Simulation summary

glassy O₆₃.₆₄Zr₁₈.₁₈Al₁₈.₁₈, Coᵢ center, arithmetic mean over sites; HSE06 (remark: this method failed its lab check; a learned potential made the glass; only 3 of 6 sites gave a value); effective U for charge state +3 1.01 eV
amorphous La2Si2O7, Ni on Si's site, mean over sites; HSE06 (remark: this method failed its lab check; a learned potential made the glass); effective U for charge state -2 2.21 eV
glassy O₆₆.₆₇Zr₁₆.₆₇Si₁₆.₆₇, Agᵢ center, arithmetic mean over sites; HSE06 (remark: this method failed its lab check; a learned potential made the glass; only 1 of 6 sites gave a value); effective U for charge state +2 0.17 eV
glassy O₄₅.₄₅Si₃₆.₃₆N₁₈.₁₈, Cl_{N} center, arithmetic mean over sites; HSE06 (remark: this method failed its lab check in oxides; a learned potential made the glass; HSE06 spreads holes too much in silica; only 1 of 6 sites gave a value); effective U for charge state +1 -0.37 eV; effective U for charge state 0 2.86 eV